| Formula | Symmetry | Theory | Intrinsic Seebeck coefficient at 300 K with DOS scattering [uV/K] | Intrinsic Seebeck coefficient at 600 K with DOS scattering [uV/K] | Intrinsic Seebeck coefficient at 900 K with DOS scattering [uV/K] |
|---|---|---|---|---|---|
| praseodymium palladium phosphide (PrPdP) | P6_3/mmc | HSE06 | 20 | 41 | 55 |